harmonic transition-state theory on optB88-vdW//rev-vdW-DF2 gives hydrogen-assisted abstraction RuCl4* + H* → RuCl3* + HCl* on Ru(0001) precovered with 11.8 H per nm² (1.02 nm² surface supercell) (remark: the same calculation in rev-vdW-DF2 missed its lab check on clean surfaces' barriers; the barrier may be too high, as the path starts above the reactants' lowest state; the barrier may be too low, as DFT didn't follow the whole path; DFT didn't follow the whole path; may be too fast, as any rise to the separated fragments isn't counted) a log10 of the forward rate constant in s⁻¹ (200 °C, per site at unit coverages) of -9.7, a log10 of the forward rate constant in s⁻¹ (300 °C, per site at unit coverages) of -5.4 and a log10 of the forward rate constant in s⁻¹ (400 °C, per site at unit coverages) of -2.5.

harmonic transition-state theory on RPBE//rev-vdW-DF2 gives the dissociation of adsorbed BH3 to adsorbed BH2 and H on Ir(111) with 1.9 preadsorbed acetylacetonate ligands per nm² (1.61 nm² cell, acac: acetylacetonate) (remark: the saddle is mainly another motion than the bond's breaking; further bonds break past the saddle) a log10 of the forward rate constant in s⁻¹ (200 °C) of 13.0, a log10 of the forward rate constant in s⁻¹ (300 °C) of 13.1, a log10 of the forward rate constant in s⁻¹ (400 °C) of 13.1 and a log10 of the backward rate constant in s⁻¹ (300 °C, per site at unit coverages) of 12.0.

harmonic transition-state theory on RPBE//rev-vdW-DF2 predicts that the surface reaction H2O* + F* ⟶ HF* + OH* on the Rh(100) slab (remark: a lower minimum lies just before the saddle; no saddle was found on the path) has a log10 of the forward rate constant in s⁻¹ (200 °C, per site at unit coverages) of 13.0, a log10 of the forward rate constant in s⁻¹ (300 °C, per site at unit coverages) of 13.1 and a log10 of the forward rate constant in s⁻¹ (400 °C, per site at unit coverages) of 13.1.

harmonic transition-state theory on rev-vdW-DF2 gives the reaction Mo(PhMe)2* → Mo(PhMe)* + PhMe* on Mo(110) precovered with 1.1 PhMe per nm² (1.75 nm² surface supercell) (remark: this method missed its lab check on clean surfaces' barriers; the barrier may be far too high, as the path may not begin at the reactant's lowest pose; the path may rise further; only an estimate, as no saddle converged; may be too fast, as any rise to the separated fragments isn't counted) a log10 of the forward rate constant in s⁻¹ (200 °C) of 1.3, a log10 of the forward rate constant in s⁻¹ (300 °C) of 3.3 and a log10 of the forward rate constant in s⁻¹ (400 °C) of 4.7.

harmonic transition-state theory on r2SCAN+rVV10//rev-vdW-DF2 predicts that the NbCl4–Cl bond-breaking step NbCl5* → NbCl4* + Cl* on Si-terminated NbSi2(10-12) with 6.5 CH3 nm⁻² preadsorbed (1.53 nm² surface supercell) (remark: the same calculation in rev-vdW-DF2 missed its lab check on clean surfaces' barriers; the surface itself rearranges; includes a transfer of charge that depends on the cell, and is probably overstated; the layer rearranges into a higher form than its reference, and a lower one may exist; may include a further rebuilding of the surface; getting through the layer probably has a higher barrier; may be too fast, as any rise to the separated fragments isn't counted) has a log10 of the forward rate constant in s⁻¹ (200 °C) of -2.7, a log10 of the forward rate constant in s⁻¹ (300 °C) of -0.5 and a log10 of the forward rate constant in s⁻¹ (400 °C) of 1.0.